Simulation summary

compound	space group	system	theory	result
CrMn2Se6	C2/m, #12	-	r2SCAN+rVV10	mean force-constant self-term for Mn 165 N/m; mean force-constant self-term for Cr 133 N/m; mean force-constant self-term for Se 111 N/m
SrMnSn	P4/nmm	at 300 K	r2SCAN	50% thermal conductivity accumulation frequency at 100 nm grain size 61 cm⁻¹; 90% thermal conductivity accumulation frequency at 100 nm grain size 116 cm⁻¹